First-principles data

r2SCAN run on barium aluminum niobate (Fm3̄m, #225), uniaxially strained by +2.4% along [111] finished: energy relative to the unstrained cell = 7.141 meV/atom, uniaxial stress, positive in tension = 7.438 GPa
GFN1-xTB (tight binding) run on zincblende beryllium selenide (F4̄3m, #216), shear strain of +3.38% between the [001] and [110] directions finished: energy relative to the unstrained cell = 5.324 meV/atom, shear stress = 2.970 GPa
LDA run on InGa2P3 (P3m1), -1.6% biaxial strain in the (0001) plane finished: energy relative to the unstrained cell = 6.312 meV/atom, mean in-plane stress, positive in tension = -2.984 GPa
PET-MAD-S 1.6 (machine-learned potential) run on hexagonal molybdenum phosphide, uniaxially strained by +2.4% along [11̄00] finished: energy relative to the unstrained cell = 7.648 meV/atom, uniaxial stress, positive in tension = 7.006 GPa
PBEsol+D3(BJ)+SOC run on NiAs-type barium oxide, [11̄00] axis strained by +2.4%, remaining dimensions unchanged finished: energy relative to the unstrained cell = 4.085 meV/atom, uniaxial stress, positive in tension = 2.778 GPa
PET-OMat-S+D3(BJ) (machine-learned potential) run on ScAlN2 (P-4m2), +2% biaxial strain in the (001) plane finished: energy relative to the unstrained cell = 5.367 meV/atom, mean in-plane stress, positive in tension = 3.291 GPa
BEEF-vdW run on zincblende gallium nitride, +3% equibiaxial strain in (110), other strain components zero finished: energy relative to the unstrained cell = 25.36 meV/atom, mean in-plane stress, positive in tension = 10.88 GPa
r2SCAN run on rhombohedral AlBiO₃, (112̄0) plane strained biaxially by +1.6% finished: energy relative to the unstrained cell = 4.672 meV/atom, mean in-plane stress, positive in tension = 4.071 GPa
rev-vdW-DF2 run on lead tetrafluoride (I4/mmm, #139), +1.5% equibiaxial strain in (001), other strain components zero finished: energy relative to the unstrained cell = 4.169 meV/atom, mean in-plane stress, positive in tension = 2.973 GPa
WC run on Au (Fm-3m), +1.5% uniaxial strain along [111] (remark: doubtful: the k-mesh, or the interpolation on it, may be too coarse) finished: energy relative to the unstrained cell = 0.536 meV/atom, uniaxial stress, positive in tension = 1.266 GPa
rSCAN run on GaAl2P3 (P3m1), +3% uniaxial strain along [0001] finished: energy relative to the unstrained cell = 9.128 meV/atom, uniaxial stress, positive in tension = 4.816 GPa
PBEsol run on In5GaAs2Sb4 (C2), +3% biaxial strain in the (001) plane finished: energy relative to the unstrained cell = 13.43 meV/atom, mean in-plane stress, positive in tension = 2.233 GPa
r2SCAN run on 2H-aluminum phosphide, (0001) plane strained biaxially by +1.6% finished: energy relative to the unstrained cell = 6.578 meV/atom, mean in-plane stress, positive in tension = 3.151 GPa
r2SCAN run on zinc telluride (P6₄22, #181), shear strain of +4.5% between the [0001] and [11̄00] directions finished: energy relative to the unstrained cell = 5.192 meV/atom, shear stress = 1.423 GPa
PET-OMat-S (machine-learned potential) run on ordered InTe₀.₅S₀.₅ (Pmn2₁, #31), uniaxially strained by +2% along [001] finished: energy relative to the unstrained cell = 2.062 meV/atom, uniaxial stress, positive in tension = 1.104 GPa
PBEsol run on Al₂Ru (I4/mmm, #139), uniaxially strained by -1.5% along [110] finished: energy relative to the unstrained cell = 3.015 meV/atom, uniaxial stress, positive in tension = -4.742 GPa
r²SCAN+D3(BJ) run on 2H-chromium disulfide, shear strain of +1.8% between the [112̄0] and [0001] directions finished: energy relative to the unstrained cell = 0.141 meV/atom, shear stress = 0.153 GPa
PBEsol run on barium metatantalate (P3̄1m, #162), (112̄0) plane strained biaxially by -1.5% finished: energy relative to the unstrained cell = 2.792 meV/atom, mean in-plane stress, positive in tension = -1.936 GPa
SevenNet-0 (machine-learned potential) run on MgGeP2 (I-42d), +1% biaxial strain in the (100) plane finished: energy relative to the unstrained cell = 0.942 meV/atom, mean in-plane stress, positive in tension = 0.669 GPa
CHGNet 0.3.0 (machine-learned potential) run on GaCo₂Fe (Fm3̄m, #225), uniaxially strained by -0.75% along [111] finished: energy relative to the unstrained cell = 0.415 meV/atom, uniaxial stress, positive in tension = -1.476 GPa
r2SCAN run on B₂NP (R3m, #160), (0001) plane strained biaxially by -0.75% finished: energy relative to the unstrained cell = 1.694 meV/atom, mean in-plane stress, positive in tension = -4.187 GPa
MEAM (force field) run on Si₅C (P6̄m2, #187), [11̄00] axis strained by -3%, remaining dimensions unchanged finished: energy relative to the unstrained cell = 11.90 meV/atom, uniaxial stress, positive in tension = -7.654 GPa
MACE-MPA-0 (machine-learned potential) run on GaTaTiC (P3̄m1, #164), (0001) plane strained biaxially by +3% finished: energy relative to the unstrained cell = 24.25 meV/atom, mean in-plane stress, positive in tension = 8.734 GPa
rev-vdW-DF2 run on gallium(II) sulfide (R3̄m, #166), uniaxially strained by -1% along [112̄0] finished: energy relative to the unstrained cell = 0.696 meV/atom, uniaxial stress, positive in tension = -0.993 GPa